reaction Ir(C2H4)2(Cp)* → Ir(C2H4)(Cp)* + C2H4* on Ir(111) precovered with 3.7 NH per nm², 1.61 nm² cell; rev-vdW-DF2 (remark: this method missed its lab check on clean surfaces' barriers; the layer has a lower arrangement that the search missed; the search may have missed a lower arrangement of the layer; a lower path, on which other bonds change too, may exist; DFT didn't follow the whole path); activation energy from the adsorbed reactant 1.89 eV; TS energy vs. gas-phase reactant 0.95 eV
elementary step SiI2* + * → SiI* + I* on Mo5Si3(110) with Si termination; RPBE//rev-vdW-DF2; activation energy from the adsorbed reactant 0.31 eV; TS energy vs. gas-phase reactant -1.52 eV
I transfer from adsorbed SiI3N(C(CH3)(NCH(CH3)2))(CH(CH3)2) to the Co/Si-terminated CoSi2(110) surface (forming SiI2N(C(CH3)(NCH(CH3)2))(CH(CH3)2)* and I*); r2SCAN+rVV10//rev-vdW-DF2 (remark: the same calculation in rev-vdW-DF2 missed its lab check; a lower, chelated state may have been missed; further bonds break past the saddle); activation energy from the adsorbed reactant 0.35 eV
decomposition of adsorbed Al(CH3CH(CH2)CH3)2 to Al(CH3CH(CH2)CH3)* + CH3CH(CH2)CH3* on the Al-terminated NiAl(100) slab; r2SCAN+rVV10//rev-vdW-DF2 (remark: the same calculation in rev-vdW-DF2 missed its lab check; the saddle has no imaginary mode on a rigid slab; the barrier may be too low, as DFT didn't follow the whole path); activation energy from the adsorbed reactant 0.22 eV
dissociation of adsorbed Rh(CH2CHCH2)(CO)2 into adsorbed Rh(CH2CHCH)(CO)2 and adsorbed H on the Si-terminated (011) surface of MnP-type RhSi (b < a < c setting) precovered with 7.6 I per nm², 1.58 nm² cell; rev-vdW-DF2 (remark: this method missed its lab check on clean surfaces' barriers; an adsorbed state may be short-lived; the layer rearranges into a higher form than its reference, and a lower one may exist; only an estimate, as no saddle converged); activation energy from the adsorbed reactant 2.68 eV
Cu(dmap)2* to Cu(CH3N(CH3)CH2C(CH3)O)(dmap)* + H* step on Al-terminated θ-CuAl2(001) at a CH3CH(CH2)CH3 precoverage of 2.7 per nm², 1.83 nm² cell, dmap: 1-dimethylamino-2-propoxide; r2SCAN+rVV10//rev-vdW-DF2 (remark: the same calculation in rev-vdW-DF2 missed its lab check on clean surfaces' barriers; the surface itself rearranges; the layer rearranges into a higher form than its reference, and a lower one may exist; the search may have missed a lower arrangement of the layer); activation energy from the adsorbed reactant 1.67 eV
reaction Ti(N(CH3)2)4* → Ti(CH3NCH2)(N(CH3)2)3* + H* on Si-terminated C54-TiSi2(111) precovered with 13.2 H per nm², 1.82 nm² cell; RPBE//rev-vdW-DF2 (remark: the surface itself rearranges; the layer rearranges into a lower form than its reference; the layer has a lower arrangement that the search missed; counts from the reactant's rearranged layer; the search may have missed a lower arrangement of the layer; may include a further rebuilding of the surface; the reactant is unbound in this method, so this means little); activation energy from the adsorbed reactant 2.21 eV
surface reaction [Rh(CH3C(O)CHC(CH2)O)(acac)]_ad → [Rh(acac)]_ad + [CH3C(O)CHC(CH2)O]_ad on the (100) facet of Rh, acac: acetylacetonate; r2SCAN+rVV10//rev-vdW-DF2 (remark: the same calculation in rev-vdW-DF2 missed its lab check; DFT didn't follow the whole path); activation energy from the adsorbed reactant 1.29 eV
reaction Ru(CH3)Cp(CO)2* → Ru(CH3)Cp(CO)* + CO* on Ru(0001) precovered with 7.5 NH per nm², 1.59 nm² cell; RPBE//rev-vdW-DF2 (remark: the layer has a lower arrangement that the search missed; the reactant is unbound in this method, so this means little); activation energy from the adsorbed reactant 0.13 eV
1,3-CHD_ads → cyclo[CH2CHCHCHCHCH]_ads + H_ads on the (111) facet of Cu, chd: 1,3-cyclohexadiene; optB88-vdW//rev-vdW-DF2 (remark: the same calculation in rev-vdW-DF2 missed its lab check); activation energy from the adsorbed reactant 0.84 eV; TS energy vs. gas-phase reactant 0.09 eV
elementary step SiF2I* → SiF2* + I* on the Si-terminated (210) surface of HfSi (cell with b < c < a); RPBE//rev-vdW-DF2; activation energy from the adsorbed reactant 0.06 eV
reaction Ru(C6H6)(chd)* → Ru(cyclo[CCHCHCHCHCH])(chd)* + H* on Al-terminated RuAl(100) precovered with 16.1 H per nm², 1.61 nm² cell, chd: 1,3-cyclohexadiene; rev-vdW-DF2 (remark: this method missed its lab check on clean surfaces' barriers; the barrier may be too high, as the path starts above the reactants' lowest state); activation energy from the adsorbed reactant 1.50 eV
step cyclo[C(CH3)(O)CHCHCHCH]* → (C5H4CH3)* + O* on Pt(111); rev-vdW-DF2 (remark: this method missed its lab check); activation energy from the adsorbed reactant 0.95 eV
reaction Hf(CH3O)(MeCp)2(CH3)* → Hf(CH3O)(MeCp)(CH3)* + (MeCp)* on Hf/N-terminated HfN(100); r2SCAN+rVV10//rev-vdW-DF2 (remark: the same calculation in rev-vdW-DF2 missed its lab check; only an estimate, as no saddle converged); activation energy from the adsorbed reactant 0.30 eV; TS energy vs. gas-phase reactant -2.55 eV
the reaction Al(N(CH3)2)I* → Al(N(CH3)2)* + I* on Al-terminated D023-ZrAl3(110); rev-vdW-DF2 (remark: this method missed its lab check); activation energy from the adsorbed reactant 0.40 eV
dissociation of adsorbed MoOCl4 into adsorbed MoCl4 and O on Al-precovered Mo(321) (5.4 Al atoms per nm²), 1.11 nm² cell; RPBE//rev-vdW-DF2 (remark: an adsorbed state may be short-lived; it may split as it lands); activation energy from the adsorbed reactant 0.14 eV